HSE12 predicts that the (100) surface of Mg3Pb4Se7 (space group C2/m) (8.3 Å film) has an ionization potential (IP) of 5.5 eV. r²SCAN+D4 predicts that SbAsSSe2 (space group Cm) has a m_e* of 0.20 m₀. r²SCAN+SOC gives TiWN (space group I41md) an electronic density of states near the Fermi level (within about 0.2 eV) of 0.495 states/eV per atom. PBEsol predicts that the (110) surface of Bi2SeO6 (space group #68) (d_slab = 8.0 Å) has a specific surface energy of 0.3 J/m^2. HSE06 gives the (11-20) surface of HgSbAs (space group #156) (d_slab = 9.9 Å) an EA of 3.9 eV. HSE06+D3 gives a two-dimensional structure of ordered HfS1.5Se0.5 (space group #6) (number of layers: 2) a theoretical minimum direct band gap of 1.661 eV and a m_h* (harmonic average over directions) of 0.241 m₀. r2SCAN gives LaIn3Bi2 (space group #15) a formation energy from the elements of -0.4 eV/atom. PBEsol predicts that the (11-20) surface of WRuNiSi3 (space group R3m) (7.8 Å film) has an electronic density of states near the Fermi level (within about 0.2 eV) of 0.504 states/eV per atom. r2SCAN gives Sn3Ge5 (space group P-43m) a mean atomic volume of 27 Å³ per atom. PBEsol gives the (100) surface of MoPtNi2 (space group I4/mmm) (9.3 Å film) a workfunction of 5.0 eV. r²SCAN+D4 predicts that the (010) surface of tellurium(IV) oxide (TeO2) (space group #43) (d_slab = 7.9 Å) has an EA of 2.7 eV. LDA gives Zr3Ti3SiAs2 (space group P-62m) a theoretical E_g of 0.0 eV.